First-principles data

With r2SCAN meta-GGA, we obtain for rocksalt germanium monosulfide (Fm-3m, no. 225) a ΔHf of -0.17 eV/atom. In the lab, GeS (orthorhombic, Pnma) shows a formation enthalpy of -69 kJ/mol.
With DFT (PBE), we obtain for CaSrTi2O6 (Fm-3m) (remark: doubtful: it includes the strain energy of another functional's geometry) a ΔHf of -3.12 eV/atom.
Calculations on orthorhombic Sn2GeC5 (Pmm2, no. 25) with DFT (PBEsol) yield a ΔHf of 0.71 eV/atom.
With DFT (PBEsol), we obtain for orthorhombic Fe-Ag compound FeAg (Cmmm, no. 65) a ΔHf of 0.45 eV/atom.
With DFT (PBEsol), we obtain for rhombohedral titanium bismuth iron oxide TiBiFe2O6 (R3, no. 146) a ΔHf of -1.74 eV/atom.
With r²SCAN+rVV10, we obtain for monoclinic Ga6P3AsSb2 (Pm, no. 6) (remark: doubtful: it includes the strain energy of another functional's geometry) a ΔHf of -0.33 eV/atom.
Calculations on monoclinic lead zirconium tin oxide Pb2ZrSnO6 (Cm, no. 8) with DFT (PBEsol) yield a ΔHf of -2.04 eV/atom.
With DFT (PBE), we obtain for orthorhombic TiSi3O8 (Fmm2, no. 42) (remark: doubtful: it includes the strain energy of another functional's geometry) a ΔHf of -2.87 eV/atom.
With rSCAN, we obtain for B1 zirconium monocarbide a ΔHf of -1.07 eV/atom. In experiments on ZrC (Fm-3m), the formation enthalpy is -181.7 kJ/mol, or -0.9416 eV/atom (B1, 298 K).
With MACE-MPA-0 (machine-learned potential), we obtain for Lu2GaAlO6 (Cm) a ΔHf of -3.07 eV/atom.
Calculations on orthorhombic magnesium sulphate (Cmcm, no. 63) with DFT-LDA yield a ΔHf of -2.21 eV/atom. Experiment gives it a formation enthalpy of -1284.9 kJ/mol, or -2.2195 eV/atom (298 K).
With RPBE+D3, we obtain for Al4SeS3 (P-6m2) a ΔHf of -0.87 eV/atom.
With MACE-MPA-0 (machine-learned potential), we obtain for pyrochlore indium germanate a ΔHf of -1.77 eV/atom.
Calculations on tetragonal calcium aluminum niobium oxide Ca2AlNbO6 (P4/mmm, no. 123) with MACE-MPA-0 (machine-learned potential) yield a ΔHf of -3.03 eV/atom.
With RPBE, we obtain for Hf2Ta3C5 (R-3m) a ΔHf of -0.82 eV/atom.
Calculations on orthorhombic indium gallium aluminum nitride InGaAlN3 (Cmc2_1, no. 36) with DFT (PBE) (remark: doubtful: it includes the strain energy of another functional's geometry) yield a ΔHf of -0.50 eV/atom.